| Compound | Symmetry | Functional | Surface energy [J/m2] |
|---|---|---|---|
| Se$_3$TeZn$_4$(11$\bar{2}$3) slab | R3m, #160 | r²SCAN+rVV10 | 0.61 |